DFT results

Compound; Space group; Case; Method; Remark; Result
Gd0.5Ho1.5Ti2O7; Fd-3m; random alloy; DFT-r2SCAN; -; E_form -3.65 eV/atom
Re3S4Br(010); P21/c, monoclinic; terminated by S over S and ReBr; DFT-r2SCAN; -; vertical relaxation of surface sulfur (negative towards the centre of the slab) 0.02 Å
Zn3Y(101); Pnma, orthorhombic; terminated by Zn over Y; DFT-r2SCAN; -; E_surf 1.34 J m⁻²
zinc-blende InP; F-43m; C on P's site next to Zn on In's site; DFT-HSE06; shallow levels aren't counted; minimum stable defect charge q -2 e